[GGA-PBE] La2FeGaO6 in R-3, on the lattice of La2FeAlO6: net moment = 0.50 μB/atom